First-principles data

Compound	Symmetry	Case	Theory	Remark	Result	lab value
NaO	No. 131	-	DFT (PBEsol)	doubtful: the k-mesh, or the interpolation on it, may be too coarse	lowest optical phonon frequency at Γ (imaginary shown as negative) 123.7 cm^-1	-
WTiTe$_{8}$	No. 89	-	PET-OMat-S (machine-learned potential)	-	lowest optical phonon frequency at Γ (imaginary shown as negative) 64.36 cm^-1	-
ordered Ba₀.₅Ca₀.₅SnO₃	Fm-3m, #225	-	SevenNet-0 (machine-learned potential)	-	lowest optical phonon frequency at Γ (imaginary shown as negative) -185.0 cm^-1	-
PdCdO$_{2}$	No. 123	-	DFT (PBEsol)	-	lowest optical phonon frequency at Γ (imaginary shown as negative) -203.4 cm^-1	-
CoMgO$_{2}$	No. 40	-	MACE-MPA-0 (machine-learned potential)	-	lowest optical phonon frequency at Γ (imaginary shown as negative) 37.88 cm^-1	-
Ga2PSb	P-4m2	+1.5% biaxial strain in the (001) plane	PET-MAD-S 1.6 (machine-learned potential)	-	lowest optical phonon frequency at Γ (imaginary shown as negative) 80.04 cm^-1	-
2H-AlP	-	(0001) in-plane biaxial strain of +2%	revPBE+D3(BJ)	-	lowest optical phonon frequency at Γ (imaginary shown as negative) 97.53 cm^-1; average ε$_{∞}$ 8.071	unstrained AlP (F-43m): electronic permittivity = 7.5 (300 K)
AlGaTi$_{6}$C$_{2}$	No. 123	-	PET-OMat-S (machine-learned potential)	-	lowest optical phonon frequency at Γ (imaginary shown as negative) 148.7 cm^-1	-
ScGa$_{4}$InN$_{6}$	No. 8	-	GFN1-xTB (tight binding)	-	lowest optical phonon frequency at Γ (imaginary shown as negative) 67.52 cm^-1	-
BeSeO$_{4}$	No. 82	-	LAK	-	lowest optical phonon frequency at Γ (imaginary shown as negative) 180.7 cm^-1	-
SnHfS$_{2}$Se$_{2}$	No. 10	biaxially strained by +3% in the (100) plane, cell otherwise fixed	PBE+D3(BJ)	-	lowest optical phonon frequency at Γ (imaginary shown as negative) 38.28 cm^-1	-
Y$_{2}$SSe$_{2}$	No. 187	(0001) in-plane biaxial strain of +1%	DFT (PBEsol)	-	lowest optical phonon frequency at Γ (imaginary shown as negative) -32.12 cm^-1; average ε$_{∞}$ 6.402	-
Ga2Cu	P4/mmm	-	PET-OMat-S (machine-learned potential)	-	lowest optical phonon frequency at Γ (imaginary shown as negative) 17.30 cm^-1	-
Cs$_{2}$HF	No. 166	-	DFT (PBE)	-	lowest optical phonon frequency at Γ (imaginary shown as negative) 36.77 cm^-1	-
CdI2-type HfS$_{2}$	-	(0001) in-plane biaxial strain of -2.4%	PBE+D3(BJ)	-	lowest optical phonon frequency at Γ (imaginary shown as negative) 154.4 cm^-1; average ε$_{∞}$ 10.00; isotropically averaged refractive index n(λ → ∞) 3.163	unstrained HfS2 (P-3m1): electronic permittivity = 6.2 (in the basal plane, infrared reflectivity), refractive index = 2.49
Ti$_{3}$SrBa$_{2}$O$_{9}$	No. 99	-	SevenNet-0 (machine-learned potential)	-	lowest optical phonon frequency at Γ (imaginary shown as negative) -57.66 cm^-1	-
Ge$_{5}$Si$_{2}$C$_{3}$	No. 160	-	DFT (PBE)	-	lowest optical phonon frequency at Γ (imaginary shown as negative) 50.21 cm^-1	-
GaScB$_{2}$N$_{4}$	No. 111	-	PET-OMat-S (machine-learned potential)	-	lowest optical phonon frequency at Γ (imaginary shown as negative) 190.9 cm^-1	-
Zn$_{5}$C$_{2}$Te	No. 189	-	r2SCAN meta-GGA	-	lowest optical phonon frequency at Γ (imaginary shown as negative) 40.56 cm^-1	-
NaAg4Sb2	R-3m	-	PET-OMAD-S (machine-learned potential)	-	lowest optical phonon frequency at Γ (imaginary shown as negative) 39.27 cm^-1	-
Cd2SSe	P3m1	+2.25% biaxial strain in the (0001) plane	PBE+D3(BJ)	-	lowest optical phonon frequency at Γ (imaginary shown as negative) 33.37 cm^-1	-
ordered Mg$_{0.75}$Zn$_{0.25}$O	No. 221	(001) in-plane biaxial strain of -1%	DFT (PBE)	-	lowest optical phonon frequency at Γ (imaginary shown as negative) 171.8 cm^-1	-
WMoSe2Te2	P-6m2	-2.25% biaxial strain in the (0001) plane	PBE+D3(BJ)	-	lowest optical phonon frequency at Γ (imaginary shown as negative) 31.44 cm^-1	-
IrMo$_{2}$	No. 225	-	DFT-LDA	-	lowest optical phonon frequency at Γ (imaginary shown as negative) 154.5 cm^-1	-